DFT results

r²SCAN+rVV10 gives a lone Mo adatom on the Pd-alloyed Cu(100) surface, with Pd in 25% of top-layer sites (remark: the added element's arrangement is assumed) an energy change upon incorporation by exchange with a surface atom of -0.457 eV. PBEsol gives a lone Mo adatom on the Sn-alloyed Ru(0001) surface, with Sn in 25% of top-layer sites (remark: the added element's arrangement is assumed) an energy change upon incorporation by exchange with a surface atom of -1.798 eV.